First-principles data

Ni₂P (dinickel phosphide) (space group Fm3̄m) was studied in RPA@r²SCAN, where its ΔH_f equals -0.4 eV/atom. Experimentally, Ni2P (P-62m) has a formation enthalpy of -44 kcal/mol (298 K). Bi1 Li2 Sb1 Se4 (space group P2/m) was studied in PBEsol, where its ΔH_f equals -0.7 eV/atom. Within PBEsol, Ag2 Ru1 Sc3 (space group P4/mmm) is found to have a ΔH_f of -0.4 eV/atom. Rb2O (space group P42/mnm) was studied in r2SCAN, where its ΔH_f equals -1.0 eV/atom. Measurements on Rb2O (Fm-3m) find a formation enthalpy of -339 kJ/mol (298 K). Within HSE06, Mg2 O1 Sc6 (space group Fm3̄m) is found to have a ΔH_f of -0.7 eV/atom. Within r²SCAN+rVV10, TiB3 (space group C2/m) is found to have a ΔH_f of -0.6 eV/atom. Co1 Cu2 Ru2 (space group Immm) was studied in LDA (remark: doubtful: it includes the strain energy of another functional's geometry), where its ΔH_f equals 0.3 eV/atom. Within PET-OMAD-S (machine-learned potential), Hf1 Mg1 Zn4 (space group P6/mmm) is found to have a ΔH_f of -0.2 eV/atom. ordered Zn₀.₅Cd₀.₅O₂ (space group P2₁/c) was studied in r2SCAN, where its ΔH_f equals -0.8 eV/atom. Within HSE06, Be7 Mg1 S5 Se3 (space group P3m1) is found to have a ΔH_f of -1.1 eV/atom. Br5 Ca1 Cl1 Pb2 (space group Cm) was studied in SCAN+rVV10 (remark: doubtful: it includes the strain energy of another functional's geometry), where its ΔH_f equals -1.6 eV/atom. Al3BP4 (space group Amm2) was studied in PBEsol, where its ΔH_f equals -0.4 eV/atom. Ag1 C4 In1 N4 (space group P4̄3m) was studied in WC, where its ΔH_f equals 0.5 eV/atom. Al1 Ge2 Pd1 Sr1 (space group I4̄m2) was studied in r2SCAN, where its ΔH_f equals -0.6 eV/atom. Cd1 S1 Se3 Sn3 (space group R3m) was studied in vdW-DF2 (remark: doubtful: the cell's symmetry or starting geometry may have kept it from a lower structure), where its ΔH_f equals -0.5 eV/atom. Bi1 La3 O3 (space group C2/m) was studied in r²SCAN+D3(BJ)-ATM, where its ΔH_f equals -3.1 eV/atom.